BaLa4Y4 in I4/mmm by SevenNet-0 (machine-learned potential) => elastic stiffness coefficient c44 5.31 GPa, Poisson's ratio (Hill) 0.406, longitudinal wave velocity of the polycrystalline aggregate 2.556 km/s, S-wave velocity of the polycrystalline material 1.015 km/s, Debye temperature from elastic wave velocities 102.5 K
TiMoSiC3 in P3m1 by PET-OMat-S (machine-learned potential) => elastic stiffness coefficient c44 39.73 GPa, Poisson's ratio (Hill) 0.354, longitudinal wave velocity of the polycrystalline aggregate 7.510 km/s, S-wave velocity of the polycrystalline material 3.574 km/s, Debye temperature from elastic wave velocities 520.3 K
Fe7Co2 in P-3m1 by EAM (force field) => elastic stiffness coefficient c44 65.51 GPa, Poisson's ratio (Hill) 0.315, longitudinal wave velocity of the polycrystalline aggregate 5.893 km/s, S-wave velocity of the polycrystalline material 3.064 km/s, Debye temperature from elastic wave velocities 451.4 K
Cu9In2Ge in P4/mmm by MACE-MPA-0 (machine-learned potential) => elastic stiffness coefficient c44 51.28 GPa, Poisson's ratio (Hill) 0.351, longitudinal wave velocity of the polycrystalline aggregate 4.341 km/s, S-wave velocity of the polycrystalline material 2.083 km/s, Debye temperature from elastic wave velocities 290.1 K
Ba2ZnAg3Sn4 in P-4m2 by PET-OMat-S (machine-learned potential) => elastic stiffness coefficient c44 8.33 GPa, Poisson's ratio (Hill) 0.373, longitudinal wave velocity of the polycrystalline aggregate 3.058 km/s, S-wave velocity of the polycrystalline material 1.377 km/s, Debye temperature from elastic wave velocities 153.5 K
Ti4CoRh in P4/mmm by MACE-MPA-0 (machine-learned potential) => elastic stiffness coefficient c44 54.49 GPa, Poisson's ratio (Hill) 0.361, longitudinal wave velocity of the polycrystalline aggregate 6.173 km/s, S-wave velocity of the polycrystalline material 2.875 km/s, Debye temperature from elastic wave velocities 391.9 K
NbFeIr2 in P4/mmm by r2SCAN meta-GGA (remark: doubtful) => elastic stiffness coefficient c44 147.8 GPa, Poisson's ratio (Hill) 0.303, longitudinal wave velocity of the polycrystalline aggregate 5.234 km/s, S-wave velocity of the polycrystalline material 2.784 km/s, Debye temperature from elastic wave velocities 379.7 K
Hf5Pt3 in P4/mmm by PET-OMat-S (machine-learned potential) => elastic stiffness coefficient c44 51.74 GPa, Poisson's ratio (Hill) 0.369, longitudinal wave velocity of the polycrystalline aggregate 3.642 km/s, S-wave velocity of the polycrystalline material 1.660 km/s, Debye temperature from elastic wave velocities 207.7 K
Ca6SiGeO2 in P4/mmm by SevenNet-l3i5 (machine-learned potential) => elastic stiffness coefficient c44 37.89 GPa, Poisson's ratio (Hill) 0.271, longitudinal wave velocity of the polycrystalline aggregate 6.415 km/s, S-wave velocity of the polycrystalline material 3.598 km/s, Debye temperature from elastic wave velocities 431.0 K
carbon diselenide (CSe2) in P42/mnm by PET-OMAD-S+D3(BJ) (machine-learned potential) => elastic stiffness coefficient c44 3.70 GPa, Poisson's ratio (Hill) 0.220
HgIn4As4Te in R3m by MACE-MPA-0+D3(BJ) (machine-learned potential) => elastic stiffness coefficient c44 11.35 GPa, Poisson's ratio (Hill) 0.368, longitudinal wave velocity of the polycrystalline aggregate 3.515 km/s, S-wave velocity of the polycrystalline material 1.604 km/s, Debye temperature from elastic wave velocities 173.2 K
PdCu2Li2 in R-3m by PET-OMat-S (machine-learned potential) => elastic stiffness coefficient c44 19.69 GPa, Poisson's ratio (Hill) 0.351, longitudinal wave velocity of the polycrystalline aggregate 4.010 km/s, S-wave velocity of the polycrystalline material 1.923 km/s, Debye temperature from elastic wave velocities 276.2 K
YLuZr6Cu4 in I4mm by MACE-MPA-0 (machine-learned potential) => elastic stiffness coefficient c44 54.32 GPa, Poisson's ratio (Hill) 0.292, longitudinal wave velocity of the polycrystalline aggregate 4.419 km/s, S-wave velocity of the polycrystalline material 2.396 km/s, Debye temperature from elastic wave velocities 290.4 K
TiV3Pb2Ge2 in P3m1 by PET-OMat-S (machine-learned potential) => elastic stiffness coefficient c44 76.35 GPa, Poisson's ratio (Hill) 0.335, longitudinal wave velocity of the polycrystalline aggregate 3.924 km/s, S-wave velocity of the polycrystalline material 1.956 km/s, Debye temperature from elastic wave velocities 245.3 K
Zr2VCr2N5 in R3m by SevenNet-l3i5 (machine-learned potential) => elastic stiffness coefficient c44 101.6 GPa, Poisson's ratio (Hill) 0.378, longitudinal wave velocity of the polycrystalline aggregate 7.377 km/s, S-wave velocity of the polycrystalline material 3.271 km/s, Debye temperature from elastic wave velocities 509.3 K
Fe2CoPt3Ni2 in R3m by EAM (force field) => elastic stiffness coefficient c44 50.76 GPa, Poisson's ratio (Hill) 0.363, longitudinal wave velocity of the polycrystalline aggregate 4.124 km/s, S-wave velocity of the polycrystalline material 1.911 km/s, Debye temperature from elastic wave velocities 275.7 K